First-principles data

Ti4InC2S (space group P-6m2) was studied in MS0, where its formation energy from the elements equals -1.0 eV/atom.
Within PBEsol, Zr3Ru3Ir3AlIn2 (space group Imm2) is found to have a formation energy from the elements of -0.7 eV/atom.
Within r2SCAN, BeZn4Te5 (space group I-4m2) is found to have a formation energy from the elements of -0.5 eV/atom.
Within MACE-MPA-0 (machine-learned potential), RuCuAl2 (space group Cmmm) is found to have a formation energy from the elements of -0.5 eV/atom.
Within MACE-MPA-0 (machine-learned potential), CaSnP2O8 (space group C2/m) is found to have a formation energy from the elements of -2.5 eV/atom.
Within PBEsol, W2MoC2Si (space group Amm2) is found to have a formation energy from the elements of -0.1 eV/atom.
silver hexafluorotantalate (space group R-3m) was studied in SevenNet-l3i5 (machine-learned potential), where its formation energy from the elements equals -2.7 eV/atom.
Within LDA, In2GaBi3 (space group I-4m2) is found to have a formation energy from the elements of 0.0 eV/atom.
ScY2AlN4 (space group P2/m) was studied in AM05 (remark: doubtful: it includes the strain energy of another functional's geometry), where its formation energy from the elements equals -1.7 eV/atom.
Within r2SCAN, W2Se5O (space group I4/mmm) is found to have a formation energy from the elements of -0.1 eV/atom.
Within PET-MAD-S 1.6 (machine-learned potential), Au5Cu (space group P-62m) is found to have a formation energy from the elements of 0.0 eV/atom.
MgZnGeO4 (space group Imma) was studied in r2SCAN+D3(BJ)-ATM, where its formation energy from the elements equals -2.2 eV/atom.
Within PBEsol, Cd3Hg3S2Se4 (space group P1) is found to have a formation energy from the elements of -0.4 eV/atom.
BaZn2GeAl (space group I4mm) was studied in r2SCAN, where its formation energy from the elements equals -0.4 eV/atom.
Within RPA@r2SCAN, TaRh (space group P4/mmm) is found to have a formation energy from the elements of -0.5 eV/atom.
Within r2SCAN, CuSiP2 (space group I-42d) is found to have a formation energy from the elements of -0.2 eV/atom.